Computed values

The (100) surface plane of ScTi2PtN (#140) (11.4 Å slab) was studied in GAM, where its density of states within about 0.2 eV of the Fermi level equals 0.744 states/eV per atom.
Within r²SCAN+D3(BJ)-ATM, V3AsN (#63) is found to have a density of states within about 0.2 eV of the Fermi level of 0.774 states/eV per atom.
CrN (I4/m) was studied in SOGGA, where its density of states within about 0.2 eV of the Fermi level equals 0.825 states/eV per atom.
Within DFT-LDA, the (010) surface of TaMoN (Cm) (7.3 Å film) is found to have a density of states within about 0.2 eV of the Fermi level of 0.644 states/eV per atom.
The (11-20) surface plane of Sc2BiTe (#166) (6.2 Å slab) was studied in r2SCAN meta-GGA, where its density of states within about 0.2 eV of the Fermi level equals 0.500 states/eV per atom.
The (10-10) surface plane of ordered Mg0.5Zn0.5HfPt2 (#166) (5.2 Å slab) was studied in GGA-PBEsol (remark: doubtful), where its density of states within about 0.2 eV of the Fermi level equals 0.455 states/eV per atom.
The (001) surface plane of LuVO3 perovskite (10.3 Å slab) was studied in rMS-RPBEl, where its density of states within about 0.2 eV of the Fermi level equals 0.269 states/eV per atom, its spin polarisation near the Fermi level equals 100 % and its largest spin moment on one atom equals 1.851 μB.
Within r²SCAN+rVV10, a sheet of Ni5AlSe2 (I4/mmm) (1 layer) is found to have a density of states within about 0.2 eV of the Fermi level of 0.439 states/eV per atom.
Within r2SCAN meta-GGA, PdAuSb2 (#164) is found to have a density of states within about 0.2 eV of the Fermi level of 0.395 states/eV per atom and a mean Fermi velocity of 7.930 10⁵ m/s.
Within r2SCAN meta-GGA, Sc3C (#166) is found to have a density of states within about 0.2 eV of the Fermi level of 1.259 states/eV per atom and a mean Fermi velocity of 1.646 10⁵ m/s.
The (001) surface plane of Ta6RhPt5 (#71) (11.8 Å slab) was studied in HSE06 hybrid DFT, where its density of states within about 0.2 eV of the Fermi level equals 0.649 states/eV per atom.
The (001) surface of Y4Ga2N (I4/mmm) (7.4 Å film) was studied in DFT-LDA, where its density of states within about 0.2 eV of the Fermi level equals 0.616 states/eV per atom.
Within HSEsol, the (001) surface plane of VMo11 (#71) (13.2 Å slab) is found to have a density of states within about 0.2 eV of the Fermi level of 0.511 states/eV per atom.
The (110) surface of TiVMoCo (F-43m) (8.4 Å film) was studied in r2SCAN meta-GGA, where its density of states within about 0.2 eV of the Fermi level equals 0.839 states/eV per atom.
Within HSE06 hybrid DFT, the (10-11) surface plane of Yb5Si3 (#193) (7.1 Å slab) (remark: doubtful: the cells may differ in a second way, such as a distortion that only some of them made, so their differences needn't come from the stated change) is found to have a density of states within about 0.2 eV of the Fermi level of 0.797 states/eV per atom.
The (100) surface plane of Rh3CuGa4 (#139) (10.1 Å slab) was studied in GGA-PBEsol, where its density of states within about 0.2 eV of the Fermi level equals 0.496 states/eV per atom.